Simulation summary

Compound; System; Theory; Remark; Diffusion activation energy of the defect (charge state +1, 100–400 °C) [eV]; log10 of the pre-exponential factor of the diffusion coefficient in cm²/s, q = +1, from 100 to 400 °C
H_i defect in amorphous In-Si oxide, cation ratio In:Si = 5:1; 155-atom sample no. 3; r2SCAN + transition-state theory; "a learned potential made the glass; the activation energy is too high, to judge by measurements on In-Ga-Zn oxides"; 1.43; -1.1